| Formula | Space group | Method | Computed Eg [eV] |
|---|---|---|---|
| rhombohedral Ca2SbI | R-3m | r²SCAN+rVV10 | 1.4 |
| cubic Zn3BeSe4 | P-43m | HSE06 | 3.0 |